First-principles data

We ran DFT-r2SCAN on a dilute Rh impurity in AlFeSi2 in Cmcm and found that its dissolution energy of rhodium is -1.93 eV, its heat of solution of rhodium at its solubility limit is 0.75 eV and its misfit volume of Rh is 6.9 Å³. When a dilute Rh impurity in C3GaZr4 in P63/mmc is calculated with DFT-r2SCAN, the dissolution energy of rhodium is -0.06 eV, the heat of solution of rhodium at its solubility limit is 1.16 eV and the misfit volume of Rh is -2.0 Å³. When a dilute Rh impurity in MgSnZr6 in P-6m2 is calculated with DFT-r2SCAN, the dissolution energy of rhodium is -0.20 eV, the heat of solution of rhodium at its solubility limit is 1.61 eV and the misfit volume of Rh is -7.5 Å³. When a dilute Rh solute in ScZrN2 in P4/mmm is calculated with DFT-PBEsol, the dissolution energy of rhodium is 2.54 eV, the heat of solution of rhodium at its solubility limit is 2.73 eV and the misfit volume of Rh is -0.2 Å³. We ran DFT-r2SCAN on a dilute Rh impurity in N8Zr7 in P-1 and found that its dissolution energy of rhodium is 1.91 eV, its heat of solution of rhodium at its solubility limit is 2.31 eV and its misfit volume of Rh is 0.7 Å³. We ran DFT-r2SCAN on a dilute Rh impurity in fluorite-type CoSi2 and found that its dissolution energy of rhodium is -1.45 eV, its heat of solution of rhodium at its solubility limit is 0.27 eV and its misfit volume of Rh is 6.9 Å³. When a dilute Rh impurity in Hf5MoN6 in C2/m is calculated with DFT-r2SCAN, the dissolution energy of rhodium is 0.19 eV, the heat of solution of rhodium at its solubility limit is 0.64 eV and the misfit volume of Rh is 4.4 Å³. When a dilute Rh impurity in B3Nb2 in Cmcm is calculated with DFT-r2SCAN, the dissolution energy of rhodium is 0.21 eV, the heat of solution of rhodium at its solubility limit is 0.69 eV and the misfit volume of Rh is -2.4 Å³.